First-principles data

r²SCAN, calibrated gives Cs2KSbF6 (I4/m) an isomer shift of ¹²¹Sb of -12.41 mm/s.

r²SCAN, calibrated gives Li3Na3Sb2F12 (#230) an isomer shift of ¹²¹Sb of -12.53 mm/s.

r²SCAN, calibrated gives AlSbB2O6 (C2/c) an isomer shift of ¹²¹Sb of -13.00 mm/s.